Crystal & System & Theory & Remark & Ti 2p3/2 core-level shift with respect to the substrate line [eV] \\
\hline
bare TiN(100) & surface Ti atom (bonded to H and 5 N; 0.1 Å below the adsorbate-free surface's top heavy atom; one of 2 alike) beside intact adsorbed SiH3(NMe2), coverage 0.86 per nm² & PBEsol ΔSCF on r2SCAN+rVV10 geometries & its lab check passed, but had no case like this & 0.03 \\